Calculated properties

| Crystal | Symmetry | Functional | Volume [Å³ per atom] |
|---|---|---|---|
| SrSnSi3O9 | P-6c2 | r2SCAN | 13.4 |
| AgGeSiP3 | Cm | r2SCAN | 20.1 |